According to PBEsol, Ge$_{2}$TiSnO$_{6}$ in Fm$\bar{3}$m has an average volume per atom of 12.1 Å³ per atom.